Calculated properties

Formula & Space group & System & Method & Remark & Result \\
\hline
GaFeMo & I4mm & under uniaxial strain of +2.4% in the [001] direction & GGA-PBE & doubtful & density of states within about 0.2 eV of the Fermi level 0.730 states/eV per atom; mean Fermi velocity 3.012 10⁵ m/s \\
cubic NbC & - & +2.25% equibiaxial strain in (001) & LAK & - & density of states within about 0.2 eV of the Fermi level 0.377 states/eV per atom; mean Fermi velocity 8.085 10⁵ m/s; energy relative to the unstrained cell 23.80 meV/atom; mean in-plane stress, positive in tension 14.40 GPa \\